Simulation summary

* an extra Ag atom in amorphous Zr41Si11N48, relaxed from the largest voids, mean over sites: r²SCAN (remark: a learned potential made the glass) Bader charge of Ag (at the easiest hop's saddle) -0.28 e, Bader volume of Ag (at the easiest hop's saddle) 21.2 Å³, magnetic moment of Ag (at the easiest hop's saddle) 0 μB, distance from Ag to its nearest atom (at the easiest hop's saddle) 2.31 Å
* Ti3SiC2 in P6_3/mmc, Ag_C center: r²SCAN Bader charge of Ag -0.76 e, magnetic moment of Ag 0 μB, relaxation volume 13.1 Å³, shortest Ag-Ti distance 2.43 Å, shortest Ag-C distance 2.45 Å, shortest Ag-Si distance 3.06 Å
* substitutional silver on an ruthenium site in a-Ru46W28N26, site-averaged: r²SCAN (remark: a learned potential made the glass) Bader charge of Ag -0.12 e, Bader volume of Ag 15.4 Å³, magnetic moment of Ag 0 μB, distance from Ag to its nearest atom 2.44 Å
* additional silver atom in the amorphous Ru72B28 matrix, largest interstitial voids as initial sites, relaxed, arithmetic mean over sites: r²SCAN (remark: a learned potential made the glass) Bader charge of Ag (at rest) 0.02 e, Bader volume of Ag (at rest) 14.5 Å³, magnetic moment of Ag (at rest) 0 μB, distance from Ag to its nearest atom (at rest) 2.36 Å
* Ti2CN in I4_1/amd, one added atom of silver, ordered alloy, substitutional on the C sublattice via kick-out of the host C: r²SCAN Bader charge of Ag -0.59 e, magnetic moment of Ag 0 μB, relaxation volume 25.1 Å³, shortest Ag-C distance 2.24 Å, shortest Ag-Ti distance 2.39 Å